## orthorhombic MgCu$_{3}$ (Pmmn, orthorhombic)
LAK results
mean density of states in a window of roughly ±0.2 eV centred on E$_{F}$: 0.274 states/eV per atom

## V4AuAlGe2 (P-6m2)
LDA results
mean atomic volume: 14 Å3/atom

## orthorhombic Fe$_{6}$Pd$_{5}$Ni (Immm, orthorhombic)
GGA-PBEsol results
mean atomic volume: 13 Å3/atom

## hexagonal TiCo$_{6}$Ge$_{6}$ (P6/mmm, hexagonal), uniaxially strained by -0.75% along [0001]
r²SCAN results
unit-cell edge length a: 4.999 Å
lattice parameter c: 7.545 Å
density ρ: 8.513 g cm⁻³
average nearest-neighbor distance ⟨d$_{NN}$⟩: 2.405 Å
minimum first-shell distance around Ti: 2.514 Å
d$_{max}$ from Ti to its first coordination shell: 3.129 Å

## monoclinic Sn$_{6}$Al$_{2}$PN (C2/m, monoclinic)
HSE results
mean density of states in a window of roughly ±0.2 eV centred on E$_{F}$: 0.362 states/eV per atom

## rhombohedral ordered Cd$_{0.5}$Hg$_{0.5}$S (R3m, rhombohedral)
Stillinger-Weber (force field) results
mean atomic volume: 25 Å3/atom

## monoclinic C$_{18}$H$_{8}$N$_{4}$O$_{2}$ (C2/m, monoclinic), uniaxially strained by -2% along [100]
r2SCAN+D3(BJ) results
remark: doubtful
conduction-band effective mass: 2.48 m₀

## CsTiSe2 (C2/c), -3% biaxial strain in the (100) plane
PET-OMat-S (machine-learned potential) results
E$_{strain}$: 6.422 meV per atom
average in-plane stress (tensile positive): -0.933 GPa

## tetragonal RuFe$_{3}$Ga$_{4}$ (P4/mmm, tetragonal)
GGA-PBEsol results
remark: without LO-TO splitting
maximum zone-center phonon frequency (no LO-TO splitting): 257 1/cm

## tetragonal Li$_{4}$Sr$_{4}$Bi$_{3}$Sb (I4mm, tetragonal), uniaxially strained by +1.5% along [100]
BLYP+D3(BJ) results
conduction-band effective mass: 0.50 m₀

## cubic Rb$_{2}$LiScH$_{6}$ (Fm-3m, cubic)
HSE12 results
calculated E$_{gap}$: 4.5 eV

## trigonal Ba$_{5}$V$_{5}$O$_{14}$ (P-3m1, trigonal)
GGA-PBEsol results
mean density of states in a window of roughly ±0.4 eV centred on E$_{F}$: 0.395 states/eV per atom
spin polarisation in the vicinity of the Fermi level: 49.67 %
largest local spin magnetic moment μ$_{spin}$: 1.111 μB

## tetragonal Ni$_{2}$MnGa (I4/mmm, tetragonal), at 15 gigapascals
TPSS results
mean atomic volume: 11 Å3/atom

## tetragonal CrNi$_{6}$Sb (P4/mmm, tetragonal), uniaxially strained by +0.8% along [110]
MACE-MPA-0 (machine-learned potential) results
mean atomic volume: 12 Å3/atom

## tetragonal PbSnCdSe$_{3}$ (I4mm, tetragonal)
PET-OMAD-S (machine-learned potential) results
mean atomic volume: 26 Å3/atom

## rhombohedral Ga$_{2}$B$_{2}$N$_{3}$As (R3m, rhombohedral)
r²SCAN results
unit-cell edge length a: 3.121 Å
lattice parameter c: 30.51 Å
density ρ: 5.383 g cm⁻³
average nearest-neighbor distance ⟨d$_{NN}$⟩: 1.731 Å

## monoclinic Y$_{2}$CBrCl (Cm, monoclinic), Cm ordering
LDA results
remark: doubtful
hole eff. mass (directional harmonic avg.): 1.008 m₀

## monoclinic CuBSSe (Cc, monoclinic), +1.6% (100) biaxial strain
TASK results
median photon energy of the optical transitions: 6.375 eV

## cubic triiron aluminide (Fm-3m, cubic), ε = -3.6% along [111], all other strain components zero
HSE results
remark: doubtful: the cells may be in different spin or electronic states, so their differences needn't come from the stated change
net spin moment: 2.0 μ_B/atom
observed: unstrained Fe3Al (Fm-3m): saturation moment per atom = 1.3 μB

## β-silver aluminate, uniaxially strained by +1% along [010]
GGA-PBEsol results
median photon energy of the optical transitions: 6.954 eV
E$_{strain}$: 0.363 meV per atom
applied uniaxial stress (σ > 0 for tension): 0.964 GPa

## C15 LaFe$_{2}$
PBEsol+DMFT results
maximum dynamically screened moment of a d shell in the paramagnetic state: 1.809 μB
largest instantaneous d-electron local moment: 2.394 μB
m*/m$_{band}$: 3.871

## CeIrGa3 (I4mm)
HSE results
remark: doubtful: the cells may be in different spin or electronic states, so their differences needn't come from the stated change
mean density of states in a window of roughly ±0.2 eV centred on E$_{F}$: 0.604 states/eV per atom

## orthorhombic Sc$_{2}$MnCuGa$_{4}$ (Amm2, orthorhombic)
v2-sregTM results
mean density of states in a window of roughly ±0.2 eV centred on E$_{F}$: 0.530 states/eV per atom
spin polarisation in the vicinity of the Fermi level: -44.05 %
largest local spin magnetic moment μ$_{spin}$: 2.680 μB

## tetragonal distrontium iridium tetroxide (I4/mmm, tetragonal)
GGA-PBEsol results
remark: doubtful
formation energy from the elements: -2.0 eV atom⁻¹